DFT results

AuZn4Ga(110) slab (space group P4/mmm), 4.8-Å-thick slab | DFT-r2SCAN (remark: doubtful) | density of states within about 0.2 eV of the Fermi level 0.393 states/eV per atom
L10 CoNi(110) slab (space group P4/mmm), 8.6-Å-thick slab | TM | density of states within about 0.2 eV of the Fermi level 1.030 states/eV per atom | spin polarisation near the Fermi level -69.95 % | largest spin moment on one atom 1.990 μB
Au4CuGa (space group Cmmm), (010) surface, 5.4 Å film | vdW-DF3-opt2 | density of states within about 0.2 eV of the Fermi level 0.357 states/eV per atom
Zr2TaGe2 (space group P4/mbm), (100) surface, 3.5 Å film | r²SCAN+SOC | density of states within about 0.2 eV of the Fermi level 1.252 states/eV per atom
Pt3AuSb8(0001) slab (space group R-3), 11.3-Å-thick slab | DFT-r2SCAN | density of states within about 0.2 eV of the Fermi level 0.432 states/eV per atom
Pt7Ag5(100) slab (space group P2/m), 17.8-Å-thick slab | DFT-HSE06 | density of states within about 0.2 eV of the Fermi level 0.527 states/eV per atom
TaRhCoZn(100) slab (space group I-4m2), 4.0-Å-thick slab | HSE12+SOC | density of states within about 0.2 eV of the Fermi level 0.339 states/eV per atom
Y2CoSi2 (space group C2/m) | DFT-PBEsol | density of states within about 0.2 eV of the Fermi level 0.836 states/eV per atom | spin polarisation near the Fermi level 3.51 % | largest spin moment on one atom 0.047 μB